Simulation summary

r2SCAN+rVV10 run on O4SiZn2-II, Mn_Zn defect, 1 in 12 finished: net magnetic moment of the simulation cell (spin only) = 5 Bohr magnetons, maximum local spin moment = 4.219 Bohr magnetons
DFT-r2SCAN run on Ge2Sn in #74 finished: cell volume per atom = 26.7 Å3/atom
DFT-r2SCAN run on A15 Ta3Au in Pm-3n, As substituting for Au, 1 in 8 finished: D(E) averaged from about 0.4 eV below to about 0.4 eV above E_F = 0.970 states/eV per atom
r2SCAN+D4 run on ordered CdS0.625Se0.125Te0.25 in #25 finished: theoretical maximum gap around the Fermi energy = 0.964 eV, theoretical energy gap between occupied and unoccupied states = 0.964 eV
DFT-r2SCAN run on NbPd2Pt4 in #12 finished: cell volume per atom = 15.3 Å3/atom
DFT-HSE06 run on ordered Sn0.2Ge0.8S0.2Se0.8 in #160, Pb_Sn defect, 1 in 4 finished: ΔE_sub = -0.33 eV
TASK run on BiGa2O8Sb in #65, Ga_Bi^{0} defect, 48-atom cell finished: net magnetic moment of the simulation cell (spin only) = 0.003 Bohr magnetons, maximum local spin moment = 0.001 Bohr magnetons
DFT-r2SCAN run on KNa2YI6 in R3, neutral I vacancy (site 1 of 2), 30-atom cell finished: net magnetic moment of the simulation cell (spin only) = 1 Bohr magnetons, maximum local spin moment = 0.294 Bohr magnetons
DFT-PBEsol run on CdMg3O6Zn2 in #8 finished: excess enthalpy over a mechanical mixture of Cm CdZn5O6 and Cm CdMg5O6 = -5.687 meV/atom
SevenNet-l3i5 (machine-learned potential) run on CaHfLa2O6 in #14 finished: lowest zone-centre optic mode frequency (negative when imaginary) = 63.94 cm-1
DFT-HSE06 run on CrSe8Te3 in #164 finished: net spin moment = 0.17 μB/atom
DFT-PBEsol run on Pt2RhTi3 in #123 finished: cell volume per atom = 14.8 Å3/atom
SevenNet-0 (machine-learned potential) run on Ta5Mo in Cmmm finished: cell volume per atom = 17.8 Å3/atom
DFT-HSE06 run on Mg3Y3IrPt2 in P-62m, (10-10) surface, 18.9 Å film finished: electron work function = 3.07 eV
DFT-HSE06 run on Mg4Ag2Cu in R-3m, neutral Ag vacancy, 28-atom cell finished: D(E) averaged from about 0.4 eV below to about 0.4 eV above E_F = 0.291 states/eV per atom
DFT-r2SCAN run on Sc2Pt4AlSi3 in P-4m2, neutral Sc interstitial, 40-atom cell finished: D(E) averaged from about 0.4 eV below to about 0.4 eV above E_F = 0.485 states/eV per atom
PET-MAD-S 1.6 (machine-learned potential) run on Ba2O9SrTi3 in #8, Y_Ba defect, 1 in 4 finished: ΔE_sub = -0.50 eV
MACE-MPA-0 (machine-learned potential) run on LaO6RuSb in #149 finished: K_0 = 124 GPa
DFT-HSE06 run on Cu2InAlO4 in Imm2, Ga substituting for In, 1 in 4 finished: theoretical maximum gap around the Fermi energy = 2.579 eV, theoretical energy gap between occupied and unoccupied states = 2.579 eV
DFT-PBEsol run on NbSi2Ti2 in #127 finished: cell volume per atom = 15.0 Å3/atom
optB88-vdW run on ordered W0.75Mo0.25SeTe in #6 finished: D(E) averaged from about 0.4 eV below to about 0.4 eV above E_F = 0.289 states/eV per atom, modulus of rigidity (Hill average) = 20.83 GPa, Young's modulus (Voigt–Reuss–Hill average) = 53.11 GPa, VRH Poisson's ratio = 0.275
DFT-HSE06 run on In6LaY2 (10-10) surface in #191, 14.7 Å film finished: electron work function = 4.08 eV
r2SCAN+SOC run on Ag2Zn3Ga2 in C2/m, (100) surface, 4.3 Å film (remark: doubtful) finished: D(E) averaged from about 0.2 eV below to about 0.2 eV above E_F = 0.411 states/eV per atom
DFT-HSE06 run on ordered InTe0.4Se0.2S0.4 (11-20) surface in #166, 8.3 Å film finished: electron work function = 4.30 eV